La$_{3}$Y$_{3}$Zn$_{3}$Mg$_{2}$Al (space group Imm2) was studied in r2SCAN+SOC, where its calculated band gap equals 0.0 eV.